DFT results

With r²SCAN, we obtain for an O atom (bonded to 2 In, 1 Ga and 1 Zn; 3.44 Å from the defect) at an O vacancy with one H 3.4 Å away (charge -1; as H on metal; the missing O was bonded to 3 In and 1 Ga; the metals nearest to the vacant site are Ga at 1.5 Å, Zn at 1.9 Å, Ga at 2.2 Å, Zn at 3.2 Å and Ga at 3.3 Å) in non-crystalline InGaZnO4 (remark: not checked against measurements; a learned potential made the glass; metals trap two of the electrons, and in HSE06 such forms are almost never as stable as charge +1; without the cell's charged background, about 0.2 eV higher per unit of positive charge; with the core hole its sign may differ) an initial-state O 1s core-level binding energy shift relative to the O average in the defect-free film of 0.71 eV and an initial-state chemical shift of the O 1s XPS binding energy from the same atom's defect-free value of 0.03 eV.